Computed values

Calculations on a Sn atom (bonded to 4 N, and to 2 O of the surface) of intact adsorbed Sn(NMe2)4 on bare monoclinic HfO2(-111) (coverage 0.76 per nm²) with r²SCAN ΔSCF on r²SCAN+rVV10 geometries (remark: its lab check passed, but had no case like this; its calibration, in a metal, may not carry over) yield a core-level Sn 3d5/2 binding energy (from the vacuum level of the adsorbate-free surface, calibrated to one measured line) of 491.09 eV.